Computed values

We ran GGA-PBEsol on AgInCr4Se8 in #216 and found that its largest spin moment on one atom is 2.767 μB. We ran r²SCAN on a sheet of VCl3 and found that its largest spin moment on one atom is 1.873 μB.